Calculated properties

compound; case; method; remark; result
amorphous In-Ga-Zn oxide (In:Ga:Zn = 1:3:6); "O vacancy (charge +1; the missing O was bonded to 1 Ga and 3 Zn; nearest metals Ga at 1.8 Å, Zn at 1.9 Å, Zn at 2.1 Å, Zn at 2.6 Å and Ga at 3.1 Å)"; HSE06; "not checked against measurements; a learned potential made the glass"; energy of charge state q minus the mean energy of states q−1 and q+1 (q is never stable when positive) 1.19 eV
amorphous In-Zn oxide (In:Zn = 1:2); "interstitial H (charge 0; as H on metal; nearest metals Zn at 2.2 Å, In at 2.5 Å, In at 2.6 Å, In at 2.9 Å and Zn at 3.0 Å)"; HSE06; "not checked against measurements; a learned potential made the glass; the structure isn't a minimum in HSE06"; negative-U indicator E(q) − [E(q+1) + E(q−1)]/2, positive if this form is never stable, counting only the hydride at -1 2.05 eV